Calculated properties

| crystal | case | theory | remark | result |
|---|---|---|---|---|
| amorphous gallium-zinc oxide (1:5 Ga:Zn) | O atom (bonded to 1 Ga and 3 Zn; to 1 Ga and 2 Zn without the defect; 3.43 Å from the defect) at interstitial H (charge -1; as a hydroxyl; nearest metals Zn at 2.4 Å, Zn at 2.6 Å, Zn at 2.7 Å, Zn at 2.7 Å and Zn at 2.7 Å) | HSE06 on r2SCAN geometries | such values missed their lab check; a learned potential made the glass; metals trap two of the electrons, and in HSE06 such forms are almost never as stable as charge +1; includes a lasting rearrangement of the glass | ¹⁷O NMR quadrupolar coupling parameter C_Q -3.53 MHz |
| a-In–Ga–Zn–O with cation ratio In:Ga:Zn = 3:1:2 | O atom (bonded to 2 In and 1 Ga; to 3 In and 1 Ga without the defect; 1.62 Å from the defect) at interstitial H (charge +1; as a hydroxyl; nearest metals In at 2.5 Å, Ga at 2.5 Å, In at 2.6 Å, In at 2.7 Å and Zn at 2.8 Å) | r2SCAN | such values missed their lab check; a learned potential made the glass | ¹⁷O NMR quadrupolar coupling parameter C_Q 2.66 MHz; quadrupole asymmetry parameter η 0.53 |